First-principles data

DFT (PBEsol) predicts that rhombohedral Cs5H4F in R-3m, rhombohedral has an enthalpy of formation of -0.69 eV/atom. PET-OMat-S (machine-learned potential) predicts that rhombohedral Al4InP2N3 in R3m, rhombohedral has an enthalpy of formation of -0.61 eV/atom.